Formula, Symmetry, Case, Theory, Remark, ⁶⁹Ga A-tensor eigenvalue of least magnitude [MHz], Middle principal value of A(⁶⁹Ga) by magnitude [MHz], Principal value of A(⁶⁹Ga) with the greatest magnitude [MHz]
wurtzite GaN, P63mc, "Li–Cd defect pair (Li_i–Cd_Ga), charge +1, spin 1/2, about Cs symmetry, nucleus: Ga with 4 N at 1.94 to 1.95 Å, 1.95 Å from the atom with the most spin", HSE06 hybrid DFT, the isotropic part lacks core polarization, -79.9, -83.8, -85.9